At the HSE06 level, O_i in a-In-Ga-Zn-O (In:Ga:Zn = 1:3:6) (at a site where it rests at charge 0 as a peroxide ion, with O bonded to Ga at 2.25 Å, In at 2.27 Å, and O bonded to Ga at 1.92 Å, Zn at 2.03 Å, Zn at 2.27 Å) (remark: a learned potential made the glass; not checked against measurements, and a related check on crystals missed; a single hole may be bound too weakly; one site in one model) shows a U_eff of -0.59 eV.